Computed values

Compound & System & Method & Remark & Stacking energy relative to AbC AbC [meV per unit cell] & Vertical distance between the nearest atomic planes of adjacent layers [Å] & Potential step (top vacuum minus bottom vacuum) [mV] \\
\hline
parallel bilayer of CdI2-type ZnBr2 on PtSe2 midway between AbC AbC and AbC BcA stacking & sites lettered from the bottom, anions in capitals, strained to a common lattice & r²SCAN+rVV10 & not checked against measurements & 11.24 & 3.352 & 161.1 \\